{"formula": "Rh5Mo3", "sg": "Amm2", "case": "neutral vacant Rh site (site 2 of 3), 32-atom cell", "xc": "r2SCAN", "average displacement of first-nearest-neighbor atoms away from the defect site [Å]": -0.033, "max. displacement of host atoms [Å]": 0.087}
{"formula": "In2Al5As4Sb3", "sg": "Cm", "case": "neutral In vacancy (next to 3 As and 1 Sb), 42-atom cell", "xc": "r2SCAN", "average displacement of first-nearest-neighbor atoms away from the defect site [Å]": -0.672, "max. displacement of host atoms [Å]": 2.472}
{"formula": "Co4MnTi", "sg": "F-43m", "case": "neutral Ti antisite on the Mn site, 24-atom cell", "xc": "PBEsol", "remark": "doubtful", "average displacement of first-nearest-neighbor atoms away from the defect site [Å]": 0.012, "max. displacement of host atoms [Å]": 0.067}
{"formula": "Pd2CaSiP", "sg": "I4mm", "case": "neutral Si antisite on the Pd site, 25-atom cell", "xc": "r2SCAN", "average displacement of first-nearest-neighbor atoms away from the defect site [Å]": -0.014, "max. displacement of host atoms [Å]": 0.061}
{"formula": "ZnCdMg2Te4", "sg": "Amm2", "case": "neutral vacant Te site (next to 1 Cd, 2 Mg and 1 Zn), 48-atom cell", "xc": "HSE06", "average displacement of first-nearest-neighbor atoms away from the defect site [Å]": -0.246, "max. displacement of host atoms [Å]": 1.098}
{"formula": "Nb2BaLi2O7", "sg": "I4/mmm", "case": "neutral Li antisite on the Nb site, 24-atom cell", "xc": "PBEsol", "average displacement of first-nearest-neighbor atoms away from the defect site [Å]": 0.063, "max. displacement of host atoms [Å]": 0.194}
{"formula": "NbTaAl2O8", "sg": "C2", "case": "neutral Ta antisite on the Al site (site 1 of 2), 24-atom cell", "xc": "r2SCAN", "average displacement of first-nearest-neighbor atoms away from the defect site [Å]": 0.094, "max. displacement of host atoms [Å]": 0.177}
{"formula": "Sr2Ru3O8", "sg": "C2/m", "case": "neutral Ru vacancy (site 2 of 2), 26-atom cell", "xc": "r2SCAN", "remark": "doubtful", "average displacement of first-nearest-neighbor atoms away from the defect site [Å]": 0.296, "max. displacement of host atoms [Å]": 0.447}
{"formula": "Ti3VMn4", "sg": "P4/mmm", "case": "neutral V-on-Mn antisite (8-fold site), 32-atom cell", "xc": "r2SCAN", "remark": "doubtful", "average displacement of first-nearest-neighbor atoms away from the defect site [Å]": 0.021, "max. displacement of host atoms [Å]": 0.037}
{"formula": "Ru2YbGe2", "sg": "I4/mmm", "case": "neutral vacant Yb site, 25-atom cell", "xc": "r2SCAN", "average displacement of first-nearest-neighbor atoms away from the defect site [Å]": 0.001, "max. displacement of host atoms [Å]": 0.030}
{"formula": "Al5PtCo4", "sg": "P4/mmm", "case": "neutral vacant Al site (site 1 of 3), 40-atom cell", "xc": "r2SCAN", "average displacement of first-nearest-neighbor atoms away from the defect site [Å]": -0.042, "max. displacement of host atoms [Å]": 0.083}
{"formula": "MoW3Ta3", "sg": "R3m", "case": "neutral vacant Mo site, 28-atom cell", "xc": "r2SCAN", "average displacement of first-nearest-neighbor atoms away from the defect site [Å]": -0.050, "max. displacement of host atoms [Å]": 0.111}